First-principles data

WSSe, two-dimensional crystal
functional: PBE+D3(BJ)
remark: doubtful
EA: 3.2 eV

germanium carbide, two-dimensional crystal, 180°-twisted bilayer, C-on-Ge stacking
functional: SCAN
IP: 5.1 eV

trigonal ordered Cd$_{0.25}$Hg$_{0.25}$Zn$_{0.5}$S [P3m1, No. 156], superlattice period 1 + 1
functional: Stillinger-Weber (force field)
elastic constant C$_{44}$: 26.27 GPa

tetragonal Ti$_{2}$PdPtGeSi [P$\bar{4}$m2, No. 115], superlattice period 2 + 2
functional: PET-MAD-S 1.6+D3(BJ) (machine-learned potential)
bulk elastic modulus: 159 GPa

orthorhombic cadmium selenate [Cmcm, No. 63]
functional: PBE
formation enthalpy: -0.9 eV atom⁻¹
measured: CdSeO4 (phase not stated): formation enthalpy -151.3 kcal/mol (298 K)

C15 HfZn2 [Fd-3m]
functional: PET-OMat-S (machine-learned potential)
formation enthalpy: -0.2 eV atom⁻¹

tetragonal NiPtAg$_{2}$Cu$_{4}$ [P4/mmm, No. 123], superlattice period 2 + 2
functional: PBEsol
mean atomic volume: 13 Å^3/atom

iridium(IV) oxide, two-dimensional crystal, parallel-stacked bilayer, O on top of O
functional: r2SCAN+rVV10
N(E) within ~0.2 eV of E$_{F}$: 0.812 states/eV per atom